Calculated properties

- amorphous InGaO_x (In/Ga = 2/1), O atom (bonded to 3 In and 1 Ga; 3.74 Å from the defect) at an O vacancy (charge +2; the missing O was bonded to 4 In; nearest metals In at 1.8 Å, In at 2.3 Å, In at 2.5 Å, In at 2.8 Å and Ga at 3.5 Å): HSE06 on r2SCAN geometries (remark: such values missed their lab check; a learned potential made the glass; includes a lasting rearrangement of the glass) ¹⁷O quadrupole coupling constant (C_Q) 3.21 MHz